{"compound": "α-cristobalite SiO2(101) with 4.9 single silanols per nm²", "system": "reaction Zn-O-H* + LaCp3 → Zn-O-La(C5H5)2* + CpH (next cycle's ligand exchange; following O-H* + ZnMe2 → O-ZnMe* + CH4 and then O-ZnMe* + H2O → O-Zn(OH)* + CH4; the grafted Zn is bonded to one O and one OH of the surface), 1.63 nm² cell", "method": "r2SCAN+rVV10", "remark": "not checked against measurements; includes a rearrangement of the surface; other bonds change too", "energy of adsorption of the unreacted species (exothermic taken as negative) [eV]": -1.66}
{"compound": "Ge(111) capped by a monolayer of H, one on each topmost Ge", "system": "etch step I(g) → I (on the site's own Ge), with none of the surface's bonds parted (the first reaction of I• near the Ge-Ge back bond of (*Ge)3GeI), surface unit cell of 1.25 nm²", "method": "r2SCAN+rVV10", "remark": "not checked against measurements; without the halogen atom's spin-orbit coupling", "adsorption energy of the unreacted molecule (negative = exothermic) [eV]": -0.55}